| Compound | Case | Functional | Remark | Result |
|---|---|---|---|---|
| isolated neutral Rb–Tl diatomic system | b = 0 trajectory on the lowest electronic state found, as a function of relative translational energy | scalar-relativistic ωB97M-V | not checked against measurements | turning-point distance for a collision energy of 300 eV 0.976 Å; turning-point distance for a collision energy of 1000 eV 0.724 Å; turning-point distance for a collision energy of 3000 eV 0.525 Å |
| first intermediate in the aqueous cleavage of the Si-N bond of Si(NHSiH3)(OSiH3)(OH)-NHSiH3 (a cluster model of silicon oxynitride) by acid hydrolysis with H3O⁺ | 3 further explicit waters, etchant at 1 mol/L, associative path; at this point: adduct | B3LYP-D4/C-PCM | - | d(Si–N) for the bond to the leaving group 1.976 Å |
| gaseous Si(SiH3)Cl2 | name: dichloro(silyl)silicon | ωB97M-V//ωB97X-D3(BJ) | - | proportion of Si 3p character in the vertically ionised molecular orbital 55 %; proportion of Cl 3p character in the vertically ionised molecular orbital 21 %; proportion of Si 3s character in the vertically ionised molecular orbital 14 %; proportion of H 1s character in the vertically ionised molecular orbital 4 %; fraction of the orbital vacated by vertical ionization not spanned by the occupied free-atom shells 6 %; root-mean-square (RMS) radius of the orbital from which the electron is removed in vertical ionization 1.9 Å |
| initially bare rutile TiO2(110), after replacing 7.8 O per nm² by 2 F each | 1.15 nm² cell | r²SCAN+rVV10 | a rebuilt layer, which a real surface needn't reach; sensitive to the slab's thickness | mean net atomic charge (Bader) of added F with 2 Ti neighbors -0.70 e; d_F-Ti (avg.), added F bound to 2 Ti 1.994 Å |
| low-density a-InGaZnO₄ (ρ = 5.53 g/cm³) | Zn atom (bonded to 4 O at 1.93 to 2.05 Å), melt-quench model no. 5, without defects | r2SCAN meta-GGA | such values missed their lab check; a learned potential made the glass | QCC C_Q for Zn-67 19.4 MHz; electric field gradient asymmetry parameter 0.54 |
| RuO₄/Al(CH₃)₃ thermal ALD of RuAl (RuO₄ dosed first) on Al-terminated RuAl(100) | doses: 10 Pa for 2 s then 100 Pa for 10 s, with 5 s purges | a mean-field microkinetic model on r²SCAN+rVV10//rev-vdW-DF2 (worse than guessing on published processes) | this model missed its lab check; saturation is unsure, as dense layers rebuild the surface; no growth of RuAl, with solid Al2O3 favoured; that may be false, as this functional puts deposition too far uphill; the co-reactant alone keeps depositing its own metal | net Al loading per cycle at T = 300 °C 0.00 atoms/nm²; net Ru loading per cycle at T = 300 °C 0.00 atoms/nm²; net Al loading per cycle at T = 400 °C 0.00 atoms/nm²; net Ru loading per cycle at T = 400 °C 0.00 atoms/nm² |
| cyclo[C(CH3)N(CH3)SiN(CH3)] adsorbed on Ir(111) | - | rev-vdW-DF2 | - | net atoms-in-molecules (AIM) charge of the adsorbate 0.39 e; adsorption-induced work function change at a coverage of one adsorbate per 1.03 nm² -1.58 eV; top harmonic vibrational frequency of the adsorbed species 3038 cm^-1 |
| bare W(110) | reaction MoCl5 → MoCl5* (between the inhibitors) at a full inhibitor layer of ethanol (bound by EtOH → C2H5O* + ½ H2; 6.7 per nm²), less one molecule per cell,, 1.48 nm² cell | rev-vdW-DF2//r²SCAN+rVV10 | not checked against measurements; the inhibitors move aside, over an unknown barrier; the reference layer relaxed to a lower form | ΔE, separated reactants → adsorbed products -3.55 eV |
| the gas-phase dissociative ionization e⁻ + TaH2F3 → TaH2F2 + F⁺ + 2 e⁻ | - | ωB97M-V//ωB97X-D3(BJ) | not checked against measurements | thermodynamic threshold energy at 0 K 23.15 eV |
| interstitial Zn atom in amorphous hydrogenated silicon carbonitride, a-SiCN:H, containing 21 at.% H | E_F = E_g/2 above the VBM | PBEsol on r²SCAN geometries | not checked against measurements; the glass is a bond-switching model; no lower charge was tried; the guest binds to a flaw of the glass in some cells | minimum-energy charge state q 0.00 e |
| elementary step CH₂NC* → CH₂* + CN* on RhAl(110) with mixed Al/Rh termination | - | RPBE//rev-vdW-DF2 | - | barrier height from the adsorbed reactant to the transition state 0.63 eV |
| lone Ru adatom on the Ag-alloyed Co(0001) surface, with Ag in 25% of top-layer sites | - | RPBE | not checked against measurements; the added element's arrangement is assumed | lowest hopping diffusion barrier 1.177 eV; energy barrier for the exchange mechanism with a surface atom 1.214 eV |